1. As substituting for Si at the Σ7 (321)[-111] symmetric tilt grain boundary in diamond-cubic Si, substituting for Si 1.3 Å from the boundary plane, charge 0, one solute atom per 1.66 nm²: DFT-r2SCAN (remark: not checked against measurements; a carrier is delocalized, so it depends on the cell's size) impurity segregation energy with respect to the substitutional position in bulk Si (negative = attractive) -0.46 eV